## a-InGaZnO4 (low density, 4.75 g/cc), O atom (of a hydroxyl; neighbours Ga at 1.96 Å (which has 3 O), Ga at 2.17 Å (5 O), In at 2.22 Å (5 O); H at 1.002 Å; 1.0 Å from the defect) at an O vacancy holding two H (charge +2; as one H on metal and a hydroxyl; the missing O was bonded to 1 Ga and 2 Zn; nearest metals Ga at 1.8 Å, Zn at 2.5 Å, Zn at 2.8 Å, In at 3.1 Å and Ga at 3.7 Å)
LAK on r2SCAN geometries results
remark: such values missed their lab check; a learned potential made the glass
C_Q(¹⁷O): -3.94 MHz
η_Q: 0.29